Formula & Space group & Method & Remark & Result \\
\hline
Mg3Pt3Bi2Sb & P3m1 & r2SCAN & - & net magnetization 0.00 μB/atom \\
⅔ H + ⅓ Cl on Si(111) at +0.5% strain & - & PBEsol & counted from the hydrogen-terminated face & surface stress increment 0.0576 N/m \\
tetragonal H2 Pd1 Zr2(112) slab & I4/mmm, No. 139 & PBE & - & E_vac − EF 3.31 eV \\
cubic In1 Nd1 Ni4 & F-43m, No. 216 & r2SCAN & - & crystal density 9.25 g/cm³; E_compound − E_competing phases 18 meV/atom; N(EF) 0.60 per eV per atom \\
monoclinic Cd1 I1(11-2) slab & C2/m, No. 12 & r2SCAN+D4 & - & surface energy σ 0.18 J/m² \\
4H-SiC, doped with 10^18.3 cm⁻³ Al, grown at 1700 °C with anion share 1 and 10^−1 bar of hydrogen, annealed at 1200 °C & - & HSE06 defect energies with charge correction & hydrogen from H2 or its compound with the anion, whichever gives it the lower chemical potential & acceptor level measured from the valence-band edge 0.213 eV \\
cubic In2 O7 Ti2 & Fd-3m, No. 227 & HSE06 & - & computed minimum direct band gap 2.25 eV \\
dimerized H₃CO–Si(O)(O)–Si–SH surface strained by +0.5% & - & PBE & - & E_strain + E_steric 0.64 eV per dimer \\
Ti6N2H & P-31m & r2SCAN & - & enthalpy of formation -1.03 eV atom⁻¹ \\
Pt₃Sn/Pt(111) at 100 °C & - & VASP (RPBE) & - & d-band center εd -2.09 eV; lowest exchange energy Eex with the second layer 0.31 eV; atop M–CO stretch frequency 492 cm^-1; T_des 347 K; θ_CO 0.28 ML \\
CuAlO2, doped with 10^19.3 cm⁻³ Mg, grown at 1060 °C with anion share 1 and copper share 0 & - & VASP (PBEsol) & - & acceptor level measured from the valence-band edge 0.541 eV; compensating charge density (log10 of the value in cm⁻³) 16.54; dopant chemical potential relative to saturation -0.907 eV \\
B2 TaRu(111) slab & - & PBE & - & E_vac − EF 3.98 eV \\
defect chalcopyrite zinc selenogallate & - & r2SCAN+rVV10 & - & net magnetization 0.00 μB/atom \\
CuI, doped with 10^20.7 cm⁻³ Zn and 10^19.5 cm⁻³ Ag, grown at 300 °C with anion share 0.85 & - & VASP (PBEsol with hybrid band edges) & - & base-10 logarithm of the hole concentration per cm³ 19.08; acceptor level measured from the valence-band edge 0.150 eV; compensating charge density (log10 of the value in cm⁻³) 18.77 \\
rhombohedral Ca(PF₆)₂ (calcium hexafluorophosphate) & R-3, No. 148 & r2SCAN & - & mean atomic volume 13.3 Å3/atom \\
4H-SiC, doped with 10^17.7 cm⁻³ Al, grown at 1300 °C with anion share 0.8 & - & our DFT code (r2SCAN) & an upper limit & compensating charge density (log10 of the value in cm⁻³) 12 \\
tetragonal H4 Hf1 Lu1(112) slab & P4/mmm, No. 123 & r2SCAN+rVV10 & - & surface energy σ 1.86 J/m² \\
AcThB2C2 & C2/m & r2SCAN & - & mean atomic volume 17.0 Å3/atom \\
three-coordinate oxygen vacancy neighboring scandium and aluminum in a 4.4 nm HfO₂ film with a 3.7 nm SiO₂ underlayer & - & VASP (HSE06 single points, Freysoldt) & - & BE 2.02 eV; memory window ΔVth 2.64 V; log₁₀(retention time/s) 6.33; log₁₀(t_erase/s) -3.69 \\
tetragonal K1 Ni2 S2 & I4/mmm, No. 139 & PBE & - & net magnetization 0.00 μB/atom \\
monoclinic GaAlO₃ & - & r2SCAN+rVV10 & - & crystal density 4.83 g/cm³; crystal binding energy relative to isolated atoms 5.79 eV atom⁻¹ \\
dimethylbis(methylamido)germanium(IV) at a process temperature of 330 °C & - & B3LYP-D3(BJ) saddle energies with OrbMol vibrations in transition-state theory & - & log10 of the oxide selectivity 6.96 \\
SnSe, doped with 10^19.75 cm⁻³ Li, grown at 500 °C with anion share 1 & - & HSE (33% exact exchange) & - & acceptor level measured from the valence-band edge 0.00219 eV \\
Sr3MgZrO6 & R-3c & r2SCAN & - & net magnetization 0.00 μB/atom \\
cubic perovskite KPaO₃(100) slab & - & r2SCAN+rVV10 & - & ionization potential 4.37 eV \\
1e15 cm⁻³ doped GeSi of thickness 0.95 µm & - & VASP (PBE) & an upper limit & common logarithm of the tunnelling current at the onset of breakdown -20 A/cm² \\
L12 Pd3Sn & Pm-3m & r2SCAN & - & enthalpy of formation -0.50 eV atom⁻¹ \\
CaPr2Pt2 & R-3 & r2SCAN & - & enthalpy of formation -1.01 eV atom⁻¹ \\
AlN: AlN with 1 B, 1 Sc and 1 H added, and 2 Al removed, in charge state −1, structure 8f839e & - & our DFT code (PBEsol) & - & ΔE vs. initial structure -1.32 eV \\
tetragonal Si1 Ti1 Y1 & P4/nmm, No. 129 & r2SCAN & - & enthalpy of formation -0.74 eV atom⁻¹ \\
RbK3Se4 & C2 & r2SCAN with spin-orbit coupling & - & VBM spin splitting (r2SCAN) 6 meV; r2SCAN-calculated Rashba SOC parameter α of the VB edge 0.10 eV Å; r²SCAN VB-edge uniaxial spin fraction 100 %; overall single-axis fraction of the VBM spin texture (r2SCAN) 99 %; spin splitting at the bottom of the conduction band with the r2SCAN meta-GGA 0.000 meV \\
Li3OI & Cmcm & r2SCAN+D4 & - & enthalpy of formation -1.66 eV atom⁻¹ \\